{"formula": "Fe4GaZn", "sg": "C2/m, No. 12", "case": "(100) facet, 3.5-Å-thick slab", "xc": "PBEsol+DMFT", "maximum long-time d-shell magnetic moment in the paramagnetic phase [μ_B]": 2.726, "largest instantaneous d-electron local moment [μ_B]": 2.851}
{"formula": "orthorhombic CaGe2O5", "case": "vanadium-on-Ge substitution (6-fold site), site fraction 1/8", "xc": "PBEsol+DMFT", "maximum long-time d-shell magnetic moment in the paramagnetic phase [μ_B]": 1.002, "largest instantaneous d-electron local moment [μ_B]": 1.547}
{"formula": "Au4Mn3", "sg": "I4/mmm, No. 139", "case": "(110) facet, 7.0-Å-thick slab", "xc": "PBEsol+DMFT", "remark": "not the ground state", "maximum long-time d-shell magnetic moment in the paramagnetic phase [μ_B]": 3.974, "largest instantaneous d-electron local moment [μ_B]": 4.044}
{"formula": "scheelite-type MoO4Sr", "sg": "I41/a, No. 88", "case": "Pd-on-Mo substitution (Pd_Mo), site fraction 1/4", "xc": "PBEsol+DMFT", "maximum long-time d-shell magnetic moment in the paramagnetic phase [μ_B]": 0.048, "largest instantaneous d-electron local moment [μ_B]": 1.300}